| formula | space group | system | method | remark | result | lab value |
|---|---|---|---|---|---|---|
| (110)-oriented Hf5 Nb1 Rh4 surface | P4/mmm | d$_{slab}$ = 4.7 Å | r2SCAN | - | work function 4.0 eV | - |
| Fe5Si3 | P63/mcm | Nb substituting for Fe (8-fold site), 1 in 20 | PET-OMat-S (machine-learned potential) | - | substitution energy E$_{sub}$ 1.9 eV | - |
| (11$\bar{2}$0)-oriented Mg1 O1 Sc2 surface | R3m | d$_{slab}$ = 8.0 Å | HSE06 | - | calculated E$_{g}$ 0.0 eV | - |
| ordered In$_{0.5}$Al$_{0.5}$Sb | Cm | Pb at the In position, 1 out of 9 | r2SCAN | - | unit-cell parameter a 6.373 Å; b lattice parameter 5.730 Å; c lattice constant 6.355 Å; ⟨d⟩ from the doped site to its 10 NNs 3.398 Å; ΔV$_{atom}$/V$_{atom}$ 0.995 % | - |
| Ni6 Ti1 Zn1 | P4/mmm | Cu at the Ni position (site 2 of 2), 1 out of 24 | PBEsol | - | substitution energy E$_{sub}$ 0.2 eV | - |
| Cu1 Ni1 Sc1 | Cmcm | - | PBEsol+DMFT | - | maximum long-time d-shell magnetic moment in the paramagnetic phase 0.025 μ_B; largest instantaneous d-electron local moment 0.982 μ_B; quasiparticle mass enhancement 1.070 | - |
| Fe2 O3 | R$\bar{3}$c | - | GAM | - | DOS near E$_{F}$ (about ±0.4 eV) 0.896 states/eV per atom; spin polarization near the Fermi level -27.63 %; maximum atom-resolved spin moment 3.066 μ_B | Fe2 O3 (α, corundum, R-3c): ordered moment 5 μB (for Fe) |
| Ag1 Ba1 Ga1 Mg1 | R3m | neutral Xe in an interstitial position, relative to the pure elements, supercell of 32 atoms | HSE06 | doubtful: it includes the strain energy of another functional's geometry | formation energy E$_{f}$ 3.4 eV | - |
| In1 Sb4 Tl1 | P6/mmm | neutral Sb antisite on the Tl site, relative to the pure elements, supercell of 36 atoms | PBEsol | doubtful | formation energy E$_{f}$ 0.7 eV | - |
| Mg3Y3Zn2Al | P-62m | (10-10) surface, 19.7 Å film | HSE06 | - | calculated E$_{g}$ 0.0 eV | - |
| Al5 In2 Sb7 | I$\bar{4}$m2 | - | r2SCAN | - | unit-cell parameter a 4.442 Å; c lattice constant 43.98 Å | - |
| Se2 Te4 Zr3 | P$\bar{3}$m1 | As at the Se position, 1 out of 8 | r2SCAN+D3(BJ) | - | unit-cell parameter a 3.908 Å; c lattice constant 19.41 Å; ⟨d⟩ from the doped site to its 3 NNs 2.668 Å; ΔV$_{atom}$/V$_{atom}$ -1.550 % | - |
| As2 Ca1 Hg1 Sr1 | Cmc2$_{1}$ | - | PBEsol | - | volume per atom 26 Å3/atom | - |
| Cd5HgS6 | P2 | Cl substituting for S (next to 4 Cd), 1 in 12 | HSE06 | doubtful: it includes the strain energy of another functional's geometry | substitution energy E$_{sub}$ 0.7 eV | - |
| Al2 La1 Y1 | Fm$\bar{3}$m | Pb at the Al position, 1 out of 16 | PBEsol | doubtful | substitution energy E$_{sub}$ -0.1 eV | - |
| (110)-oriented Mn2 Si1 Ta1 surface | Fm$\bar{3}$m | d$_{slab}$ = 4.1 Å | HSE06 | doubtful | work function 4.4 eV | - |
| Cu1 In4 | C2/m | neutral N in an interstitial position, 30 atoms per supercell | HSE06 | - | DOS near E$_{F}$ (about ±0.4 eV) 0.330 states/eV per atom | - |
| (101)-oriented Cr1 Ti2 surface | I4/mmm | d$_{slab}$ = 11.6 Å | PBEsol | - | surface energy 2.5 J m⁻² | - |
| Sn5 Sr3 | Cmcm | Ga at the Sn position (11-fold site), 1 out of 20 | HSE06 | - | DOS near E$_{F}$ (about ±0.4 eV) 0.351 states/eV per atom | - |
| TaNbRu4Co2 | P4/mmm | - | HSE06 | - | DOS near E$_{F}$ (about ±0.4 eV) 0.723 states/eV per atom | - |
| F6 Ni1 Pd1 | R$\bar{3}$ | - | PBEsol+DMFT | - | maximum long-time d-shell magnetic moment in the paramagnetic phase 1.907 μ_B; largest instantaneous d-electron local moment 1.934 μ_B | - |
| Co2 Fe1 Ni1 | R3m | - | SOGGA | doubtful: it includes the strain energy of another functional's geometry | ΔE$_{f}$ 0.0 eV atom⁻¹ | - |
| (10$\bar{1}$1)-oriented hcp Al surface | P6$_{3}$/mmc | d$_{slab}$ = 6.5 Å | EAM (force field) | - | surface energy 0.9 J m⁻² | Al (fcc, Fm-3m): mean surface energy 1.14 J/m² |
| Mn4 Nb5 W1 | P4/mmm | - | PBEsol | - | volume per atom 14 Å3/atom | - |